DFT results

## Cl/Si(111) (1 ML, one Cl on each top Si), C atom (in C2H6In; bonded to 3 H and In; one of 2 alike) of reacted InMe3 (split into C2H6ClIn (with Cl from the slab, with no bond to the surface) and CH3 (on Si)), coverage = 0.87/nm2
PBEsol ΔSCF on r2SCAN+rVV10 geometries results
remark: its lab check passed, but had no case like this; other products may be lower
E_B(C 1s) (adsorbate-free surface E_vac = 0, calibrated to one experimental line): 288.89 eV

## hydroxyl-covered monoclinic HfO2(-111) with OH densities of 2.3 nm⁻² (terminal) and 2.3 nm⁻² (bridging), C atom (bonded to H, 2 C and Ru, and to Hf of the surface) of intact adsorbed RuCp2, coverage = 0.76/nm2
r2SCAN ΔSCF on r2SCAN+rVV10 geometries results
remark: its lab check passed, but had no case like this
E_B(C 1s) (adsorbate-free surface E_vac = 0, calibrated to one experimental line): 289.70 eV

## (0001) surface of α-quartz (SiO2) with 9.7 geminal silanol groups per nm², C atom (in C3H10N, which has no bond to the surface; bonded to 2 H, N and C) of reacted HNEtMe (turned into C3H10N (with H from the slab, with no bond to the surface)), coverage = 0.70/nm2
PBEsol ΔSCF on r2SCAN+rVV10 geometries results
remark: its lab check passed, but had no case like this; other products may be lower
E_B(C 1s) (adsorbate-free surface E_vac = 0, calibrated to one experimental line): 292.48 eV

## clean C54-TiSi2(001), C atom (bonded to H, 2 C and Pt, and to Ti of the surface) of intact adsorbed Pt(MeCp)Me3, coverage = 0.64/nm2
r2SCAN ΔSCF on r2SCAN+rVV10 geometries results
remark: its lab check passed, but had no case like this; the thin slab distorts; the surface is metastable, as it has a lower form; partly dissociated, with a bond stretched by over 18%; at best metastable, as a reacted form is lower
C 1s binding energy (referenced to the Fermi level, calibrated to one measured line): 284.43 eV

## clean Mo(110), C atom (bonded to H and 2 C, and to Mo of the surface; C-C 1.43 to 1.45 Å, C-surface Mo 2.58 Å; one of 2 alike) of intact adsorbed benzotriazole, coverage = 0.89/nm2
PBEsol ΔSCF on r2SCAN+rVV10 geometries results
remark: its lab check passed, but had no case like this
C 1s binding energy (referenced to the Fermi level, calibrated to one measured line): 284.74 eV

## clean Ru(0001), C atom (in C3H7Cl2Si; bonded to 2 H, C and Si) of reacted Si(nPr)Cl3 (split into C3H7Cl2Si (on Ru) and Cl (on Ru)), coverage = 0.99/nm2
PBEsol ΔSCF on r2SCAN+rVV10 geometries results
remark: its lab check passed, but had no case like this; other products may be lower
C 1s binding energy (referenced to the Fermi level, calibrated to one measured line): 284.03 eV

## bare a-Al2O3, C atom (in C2H6Al; bonded to 3 H and Al) of reacted AlMe3 (split into C2H6Al (on Al and O) and CH3 (on Al)), coverage = 0.90/nm2
r2SCAN ΔSCF on r2SCAN+rVV10 geometries results
remark: its lab check passed, but had no case like this; one small patch, and a learned potential made the glass; other products may be lower
E_B(C 1s) (adsorbate-free surface E_vac = 0, calibrated to one experimental line): 289.76 eV

## gaseous bis(tert-butylimido)bis(dimethylamido)tungsten (W(NtBu)2(NMe2)2), C atom (bonded to N and 3 C; one of 2 alike), isolated, in vacuum
r2SCAN ΔSCF on r2SCAN+rVV10 geometries results
remark: its lab check passed, but lacked some of these elements
C 1s XPS binding energy on the vacuum scale with single-line experimental calibration: 290.98 eV
shift in C 1s core ionisation energy relative to carbon attached to 4 H in CH4 gas: 0.14 eV
initial-state contribution to the C 1s core-level shift relative to C bonded to 4 H in gas-phase CH4: 1.67 eV
core-hole screening part of the C 1s CLS relative to C coordinated to 4 H in an isolated CH4 molecule: -1.53 eV

## hydroxylated monoclinic ZrO2(-111) surface (4.5 bridging OH/nm²), C atom (in C7H11HfN; bonded to 3 H and N; one of 2 alike) of the adsorbed product of the step O-H* + O-Hf(C5H5)(NMe2)2* → (O)2Hf(C5H5)(NMe2)* + HNMe2 (earlier: HfCp(NMe2)3 binds at O-H and loses NMe2 as HNMe2), coverage = 0.75/nm2
HSE06 ΔSCF on r2SCAN+rVV10 geometries results
remark: its lab check passed, but had no case like this; the product may have lower forms
E_B(C 1s) (adsorbate-free surface E_vac = 0, calibrated to one experimental line): 290.25 eV

## O/TiN(111) (1 ML in bulk-continuation N sites, 1/3 of the O present as OH), C atom (in C4H12N, which has no bond to the surface; bonded to 3 H and C) of reacted BuNH2 (turned into C4H12N (with H from the slab, with no bond to the surface)), coverage = 1.08/nm2
PBEsol ΔSCF on r2SCAN+rVV10 geometries results
remark: its lab check passed, but had no case like this; an idealized termination; other products may be lower; the hole is probably overscreened in this small cell; a charge-transfer final state, so the main line may lie higher
C 1s binding energy (referenced to the Fermi level, calibrated to one measured line): 286.16 eV

## clean Ir(111), C atom (in C14H17Ru; bonded to 2 H and C, and to Ir of the surface) of the adsorbed product of the step Ru(EtCp)2 → C14H17Ru* + H* (Ru(EtCp)2 dissociates at a C-H bond of an ethyl's CH3), coverage = 0.98/nm2
RPBE ΔSCF on r2SCAN+rVV10 geometries results
remark: its lab check passed, but had no case like this; the product may have lower forms
C 1s binding energy (referenced to the Fermi level, calibrated to one measured line): 283.20 eV

## bare NiAl(110), C atom (bonded to O and S, and to 2 Ni of the surface) of intact adsorbed COS, coverage 1.08 per nm²
PBEsol ΔSCF on r2SCAN+rVV10 geometries results
remark: its lab check passed, but had no case like this; at best metastable, as a reacted form is lower
C 1s binding energy (referenced to the Fermi level, calibrated to one measured line): 285.65 eV

## bare β-Si3N4 (0001) surface, C atom (in CH3; bonded to 3 H, and to Si of the surface; one of 3 alike) of reacted GaMe3 (split into Ga (on N) and 3 × CH3 (on Si)), coverage = 0.67/nm2
r2SCAN ΔSCF on r2SCAN+rVV10 geometries results
remark: its lab check passed, but had no case like this; the surface is metastable, as it has a lower form; other products may be lower
E_B(C 1s) (adsorbate-free surface E_vac = 0, calibrated to one experimental line): 289.42 eV

## gaseous ethylmethylamine (HNEtMe), C atom (bonded to 3 H and N), isolated, in vacuum
RPBE ΔSCF on r2SCAN+rVV10 geometries results
C 1s XPS binding energy on the vacuum scale with single-line experimental calibration: 291.26 eV
shift in C 1s core ionisation energy relative to carbon attached to 4 H in CH4 gas: 0.42 eV

## bare Ge(100), with buckled dimers (p(2×2)), C atom (bonded to H and 2 C; one of 5 alike) of intact adsorbed aniline, coverage 0.78 per nm²
PBEsol ΔSCF on r2SCAN+rVV10 geometries results
remark: less sure, as electrons probably drifted into a level that the hole pulls down
E_B(C 1s) (adsorbate-free surface E_vac = 0, calibrated to one experimental line): 289.91 eV

## clean AlN(10-10), C atom (in C4H13N2Si; bonded to 3 H and N; one of 4 alike) of reacted SiH(NMe2)3 (split into C4H13N2Si (on Al and N) and C2H6N (on Al)), coverage = 1.08/nm2
PBEsol ΔSCF on r2SCAN+rVV10 geometries results
remark: its lab check passed, but had no case like this; other products may be lower
E_B(C 1s) (adsorbate-free surface E_vac = 0, calibrated to one experimental line): 290.85 eV

## clean W(110), C atom (in C8H13Pt; bonded to 3 C and Pt) of reacted Pt(MeCp)Me3 (split into C8H13Pt (on W) and CH3 (on W)), coverage = 0.88/nm2
PBEsol ΔSCF on r2SCAN+rVV10 geometries results
remark: its lab check passed, but had no case like this; other products may be lower
C 1s binding energy (referenced to the Fermi level, calibrated to one measured line): 284.68 eV

## bare RuAl(110), C atom (bonded to H and 2 C, and to 2 Ru of the surface; one of 2 alike) of intact adsorbed CoCp2, coverage 1.00 per nm²
PBEsol ΔSCF on r2SCAN+rVV10 geometries results
remark: its lab check passed, but had no case like this; partly dissociated, with a bond stretched by over 18%; at best metastable, as a reacted form is lower
C 1s binding energy (referenced to the Fermi level, calibrated to one measured line): 284.84 eV

## gaseous trimethoxy(phenyl)silane (SiPh(OMe)3), C atom (bonded to 3 H and O; one of 3 alike), isolated molecule
r2SCAN ΔSCF on r2SCAN+rVV10 geometries results
C 1s XPS binding energy on the vacuum scale with single-line experimental calibration: 292.12 eV
shift in C 1s core ionisation energy relative to carbon attached to 4 H in CH4 gas: 1.28 eV
initial-state contribution to the C 1s core-level shift relative to C bonded to 4 H in gas-phase CH4: 1.78 eV
core-hole screening part of the C 1s CLS relative to C coordinated to 4 H in an isolated CH4 molecule: -0.50 eV

## clean Cu(111), C atom (in CH3; bonded to 3 H, and to 3 Cu of the surface) of reacted (3-dimethylaminopropyl)dimethylindium (split into C6H15InN (on Cu) and CH3 (on Cu)), coverage = 1.14/nm2
r2SCAN ΔSCF on r2SCAN+rVV10 geometries results
remark: its lab check passed, but had no case like this; other products may be lower
C 1s binding energy (referenced to the Fermi level, calibrated to one measured line): 283.72 eV

## distorted cubic TaN(100) without adsorbates, C atom (bonded to 2 H, C and S) of intact adsorbed EtSH, coverage = 0.65/nm2
PBEsol ΔSCF on r2SCAN+rVV10 geometries results
remark: its lab check passed, but had no case like this; the thin slab distorts; the surface is metastable, as it has a lower form; the slab is probably too thin, so it may be 0.4 eV off
C 1s binding energy (referenced to the Fermi level, calibrated to one measured line): 286.17 eV

## clean Rh(111), C atom (bonded to 3 H and O) of intact adsorbed SiMe3(OMe), coverage = 1.01/nm2
RPBE ΔSCF on r2SCAN+rVV10 geometries results
remark: its lab check passed, but had no case like this
C 1s binding energy (referenced to the Fermi level, calibrated to one measured line): 285.89 eV

## diamond(100)-(2×1), with one H on each dimer atom
r2SCAN ΔSCF on r2SCAN+rVV10 geometries results
bulk-like C 1s binding energy at about 3 Å depth (vacuum-level reference, calibrated using one measured line): 288.30 eV

## gaseous dicarbonyl(cyclopentadienyl)cobalt (CoCp(CO)2), C atom (bonded to O and Co; one of 2 alike), isolated molecule
RPBE ΔSCF on r2SCAN+rVV10 geometries results
C 1s XPS binding energy on the vacuum scale with single-line experimental calibration: 292.54 eV
shift in C 1s core ionisation energy relative to carbon attached to 4 H in CH4 gas: 1.70 eV